Simulation summary

We ran HSE06 on Li_Cd (site 1 of 3) in monoclinic ordered Cd0.375Zn0.625Se0.5Te0.5 [Cm, #8] (substitution level 1/9) (remark: doubtful: the run may have ended in a false, metastable or unconverged electronic or spin state) and found that its calculated largest spacing between adjacent energy levels near the Fermi level is 0.734 eV, its calculated highest occupied to lowest unoccupied eigenvalue gap is 0.000 eV, its net spin magnetization integrated over the cell is 0.000 Bohr magnetons and its largest atomic spin magnetic moment is 0.061 Bohr magnetons.
When a neutral H interstitial in Y3Pt12Ga [P4/mmm] (32-atom cell, from the pure elements) is calculated with optPBE-vdW (remark: doubtful: it includes the strain energy of another functional's geometry), the defect formation energy is 0.3 eV.
When cubic Pd2AuZn [Fm-3m, #225] is calculated with r2SCAN, the ΔE_f is -0.4 eV/atom.
When a (110) slab of Pd3Te (thickness: approx. 14 Å) is calculated with HSEsol, the work function φ is 4.7 eV.
When Mn_Ni in rhombohedral Ni2AgSn4 [R-3m, #166] (substitution level 1/8) is calculated with PBEsol, the lattice parameter a is 4.223 Å, the c-axis lattice parameter is 26.67 Å, the average of the 8 shortest interatomic distances from the doping site is 2.672 Å and the change in average atomic volume is 0.800 %.
We ran vdW-DF2 on Bi substituting for Pt in Sr2TiPtO6 [I4/m] (1 in 4) and found that its calculated highest occupied to lowest unoccupied eigenvalue gap is 0.000 eV.
We ran MACE-MPA-0 (machine-learned potential) on LaRhGeO [P4/nmm] (remark: without LO-TO splitting) and found that its highest-frequency Γ mode without LO–TO splitting is 391 cm-1.
We ran HSE06 on tetragonal ThNiSi [I41md, #109] and found that its mean density of states in a window of roughly ±0.2 eV centred on E_F is 0.595 states/eV per atom.
We ran r2SCAN on tetragonal V5Sb4 (110) [I4/m, #87] (13.8-Å-thick slab) and found that its mean density of states in a window of roughly ±0.2 eV centred on E_F is 0.692 states/eV per atom.
When monoclinic ordered In0.25Ga0.75Te0.25Se0.5S0.25 [Pm, #6] is calculated with rev-vdW-DF2, the hole effective mass m_h* harmonically averaged over directions is 0.177 m_0 and the mixing energy relative to Ga4TeSe2S and In4TeSe2S in the P2/m structure is 17.82 meV/atom.
When neutral V_Si (site 7 of 11) in monoclinic Sn2GeSi11 [Cm, #8] (42-atom simulation cell, with respect to the elemental phases) is calculated with r2SCAN (remark: doubtful: it includes the strain energy of another functional's geometry), the defect formation energy is 3.6 eV.
When I_Se (site 2 of 2) in trigonal Pb6SSe2Te3 [P3m1, #156] (substitution level 1/8) is calculated with r²SCAN+rVV10 (remark: doubtful), the ΔE_sub is 0.4 eV.
We ran LDA on neutral V_O (site 1 of 2) in orthorhombic CdO [Pmmn, #59] (24-site supercell) and found that its calculated highest occupied to lowest unoccupied eigenvalue gap is 0.190 eV.
We ran HSE06 on the (100) surface of CoPdP [P4/nmm] (7.1 Å film) and found that its work function φ is 4.8 eV.
We ran r2SCAN on neutral V_Hf (4-fold site) in tetragonal ordered Hf1.5Zr0.5Mn [P4/mmm, #123] (24-atom simulation cell, with respect to the elemental phases) (remark: doubtful) and found that its defect formation energy is 1.3 eV.
When neutral Ti_i in Sr2PbO4-type Cd2SnO4 (28-site supercell) is calculated with AK13, the calculated largest spacing between adjacent energy levels near the Fermi level is 1.008 eV and the calculated highest occupied to lowest unoccupied eigenvalue gap is 0.301 eV.
When Hg_Cd (site 5 of 5) in triclinic Cd5Zn2S7 [P1, #1] (substitution level 1/10) is calculated with HSE06 (remark: doubtful: it includes the strain energy of another functional's geometry), the ΔE_sub is 1.1 eV.
We ran HSE06 on Hf_La in tetragonal LaScZn2 [P4/mmm, #123] (substitution level 1/8) and found that its mean density of states in a window of roughly ±0.4 eV centred on E_F is 0.712 states/eV per atom.
When LaPtGeSi [P21/m] is calculated with PBEsol (remark: doubtful: it relaxed to a cell whose proportions differ from the given one's by over 8%), the average volume per atom is 20 Å³ per atom.
We ran HSE12 on orthorhombic Ba2CuZn (110) [Amm2, #38] (9.8-Å-thick slab) and found that its work function φ is 2.4 eV.
We ran HSE06 on Cr_Ni in B2 NiAl [Pm-3m, #221] (doped with 25% chromium) (remark: doubtful: the average over energy may be far from the value at the Fermi level itself, and can even change the other way) and found that its mean density of states in a window of roughly ±0.4 eV centred on E_F is 0.202 states/eV per atom.
We ran r2SCAN on Cu2Pd5 [C2/m] and found that its average distance d_avg from Pd to the 12 nearest atoms is 2.717 Å.
When an atomically thin sheet of Sb2SeS2 is calculated with r²SCAN+D4, the ionisation energy is 5.3 eV.
We ran MACE-MPA-0 (machine-learned potential) on Si substituting for Ga in GaAlAs2 [P-3m1] (1 in 9) and found that its ΔE_sub is 0.4 eV.